Q: What does HSE06-D3(BJ)//r2SCAN+rVV10 give for the reaction O-H* + GaEt3 → O-GaEt2* + C2H6 (first ligand exchange) on hydroxylated wurtzite ZnO(0001) with 5.6×10¹⁴ cm⁻² bridging OH groups (1.08 nm² surface cell) (remark: r2SCAN+rVV10 missed its lab check on barriers; the polar slab has an unscreened field)?
A: The forward barrier from an intermediate state is 1.07 eV, the TS energy vs. separated reactants is -1.05 eV and the reverse reaction barrier relative to the adsorbed product state is 1.53 eV.

Q: What does RPBE//rev-vdW-DF2 give for adsorbed CH on the (111) surface of copper (surface cell area 0.9 nm²) (remark: the surface itself rearranges)?
A: The mean reaction energy per adsorbate for forming the adlayer from CH4(g) and H2(g), at 6.7 nm⁻² is 2.83 eV and the mean reaction energy per adsorbate for forming the adlayer from CH4(g) and H2(g), at 10.0 nm⁻² is 2.99 eV.